First-principles data

Task: estimate the r2SCAN meta-GGA result for Al$_{5}$NbTi$_{2}$ (No. 139).
Answer: volume per atom 15.9 Å^3/atom

Task: estimate the r2SCAN meta-GGA result for InNi$_{2}$La$_{2}$ (No. 65).
Answer: volume per atom 23.1 Å^3/atom

Task: estimate the r2SCAN+rVV10 result for TiCs$_{2}$Br$_{4}$Cl$_{2}$ (No. 12).
Answer: volume per atom 31.6 Å^3/atom

Task: estimate the r2SCAN meta-GGA result for PbCm$_{2}$Si$_{2}$S$_{8}$ (No. 9).
Answer: volume per atom 23.7 Å^3/atom

Q: What does r2SCAN+U give for V$_{3}$SnO$_{8}$ (No. 1)?
A: The volume per atom is 10.3 Å^3/atom.

Q: What does r2SCAN+rVV10 give for PuMn$_{2}$Tl$_{3}$Se$_{6}$ (No. 12)?
A: The volume per atom is 25.6 Å^3/atom.

Q: What does r2SCAN meta-GGA give for ordered ScAs$_{0.5}$P$_{0.5}$ (No. 194)?
A: The volume per atom is 19.9 Å^3/atom.

Task: estimate the r2SCAN+rVV10 result for BiTlOSe (No. 129).
Answer: volume per atom 22.6 Å^3/atom